compound; space group; theory; result
CsLiGeF6; P312, no. 149; PET-MAD-S 1.6 (machine-learned potential); "Hill shear modulus 13.73 GPa; modulus of elasticity (Hill average) 35.64 GPa; elastic stiffness coefficient c11 46.32 GPa; elastic stiffness coefficient c12 18.76 GPa; elastic stiffness coefficient c13 19.17 GPa; elastic stiffness coefficient c33 59.62 GPa"
Rh3Au5; I-4m2, no. 119; PET-OMat-S (machine-learned potential); "Hill shear modulus 40.39 GPa; modulus of elasticity (Hill average) 111.8 GPa; elastic stiffness coefficient c11 192.5 GPa; elastic stiffness coefficient c12 155.0 GPa; elastic stiffness coefficient c13 140.4 GPa; elastic stiffness coefficient c33 196.2 GPa"
MgLi2SiTe4; I-42m, no. 121; DFT (PBEsol); "Hill shear modulus 9.73 GPa; modulus of elasticity (Hill average) 26.26 GPa; elastic stiffness coefficient c11 41.37 GPa; elastic stiffness coefficient c12 28.82 GPa; elastic stiffness coefficient c13 22.83 GPa"
Zr4C2AsSe; P-6m2; PET-MAD-S 1.6 (machine-learned potential); "Hill shear modulus 102.7 GPa; modulus of elasticity (Hill average) 249.8 GPa; elastic stiffness coefficient c11 254.5 GPa; elastic stiffness coefficient c12 72.64 GPa; elastic stiffness coefficient c13 92.69 GPa; elastic stiffness coefficient c33 304.1 GPa"
In3Al3As4Bi2; Cm; PET-OMAD-S (machine-learned potential); "Hill shear modulus 21.96 GPa; modulus of elasticity (Hill average) 57.46 GPa; ν_VRH 0.308; vL (polycrystal) 3.763 km s⁻¹; aggregate shear-wave velocity VS 1.981 km s⁻¹; Debye temperature from elastic constants 216.5 K"
Mg8SeTe7; R3m, no. 160; MACE-MPA-0 (machine-learned potential); "Hill shear modulus 12.42 GPa; modulus of elasticity (Hill average) 33.60 GPa; elastic stiffness coefficient c11 58.21 GPa; elastic stiffness coefficient c12 29.75 GPa; elastic stiffness coefficient c13 25.85 GPa; elastic stiffness coefficient c33 62.91 GPa"
Ti2MnFeIr2Al2; P-4m2; DFT (PBEsol); "Hill shear modulus 118.2 GPa; modulus of elasticity (Hill average) 302.1 GPa; elastic stiffness coefficient c11 393.5 GPa; elastic stiffness coefficient c12 128.4 GPa; elastic stiffness coefficient c13 157.5 GPa; elastic stiffness coefficient c33 367.2 GPa"
BAl4PSb4; R3m, no. 160; MACE-MPA-0 (machine-learned potential); "Hill shear modulus 26.05 GPa; modulus of elasticity (Hill average) 68.65 GPa; elastic stiffness coefficient c11 98.27 GPa; elastic stiffness coefficient c12 43.12 GPa; elastic stiffness coefficient c13 42.05 GPa; elastic stiffness coefficient c33 115.2 GPa"
Cd2HgS3; P3m1, no. 156; DFT (r2SCAN); "Hill shear modulus 16.19 GPa; modulus of elasticity (Hill average) 44.56 GPa; elastic stiffness coefficient c11 87.73 GPa; elastic stiffness coefficient c12 49.15 GPa; elastic stiffness coefficient c13 43.22 GPa"
Ca3MgTe4O16; C2, no. 5; MACE-MPA-0 (machine-learned potential); "Hill shear modulus 44.23 GPa; modulus of elasticity (Hill average) 115.8 GPa; ν_VRH 0.309; vL (polycrystal) 5.772 km s⁻¹; aggregate shear-wave velocity VS 3.034 km s⁻¹; Debye temperature from elastic constants 428.3 K"
TaV3Co4Ge4; Pm, no. 6; MACE-MPA-0 (machine-learned potential); "Hill shear modulus 69.70 GPa; modulus of elasticity (Hill average) 187.2 GPa; ν_VRH 0.343; vL (polycrystal) 5.709 km s⁻¹; aggregate shear-wave velocity VS 2.789 km s⁻¹; Debye temperature from elastic constants 393.9 K"
Sr4As2ClBr; Imma, no. 74; PET-MAD-S 1.6+D3(BJ) (machine-learned potential); "Hill shear modulus 23.76 GPa; modulus of elasticity (Hill average) 58.18 GPa; Γ-point frequency of the computational cell's topmost phonon branch 184.1 cm⁻¹; ΔE relative to the P2/m ordered structure (46% unlike pairs) 44.67 meV per atom; ν_VRH 0.224; vL (polycrystal) 4.022 km s⁻¹"
ZrV2N; P4/nmm, no. 129; DFT (r2SCAN); "Hill shear modulus 46.29 GPa; modulus of elasticity (Hill average) 129.7 GPa; ν_VRH 0.400"
SrCoSn2Ge; I4mm, no. 107; PET-OMat-S (machine-learned potential); "Hill shear modulus 31.25 GPa; modulus of elasticity (Hill average) 80.51 GPa; elastic stiffness coefficient c11 104.5 GPa; elastic stiffness coefficient c12 34.06 GPa; elastic stiffness coefficient c13 45.90 GPa; elastic stiffness coefficient c33 110.5 GPa"
KZnP; P-6m2, no. 187; PET-MAD-S 1.6 (machine-learned potential); "Hill shear modulus 31.04 GPa; modulus of elasticity (Hill average) 75.30 GPa; elastic stiffness coefficient c11 126.8 GPa; elastic stiffness coefficient c12 32.39 GPa; elastic stiffness coefficient c13 8.57 GPa; elastic stiffness coefficient c33 67.49 GPa"
La2P; I4/mmm, no. 139; MACE-MPA-0 (machine-learned potential); "Hill shear modulus 34.84 GPa; modulus of elasticity (Hill average) 88.38 GPa; elastic stiffness coefficient c11 100.0 GPa; elastic stiffness coefficient c12 41.56 GPa; elastic stiffness coefficient c13 42.94 GPa; elastic stiffness coefficient c33 119.3 GPa"